r2SCAN+rVV10 run on cubic Cs3SbTe4 (I-43m, cubic) finished: energy of formation = -0.84 eV/atom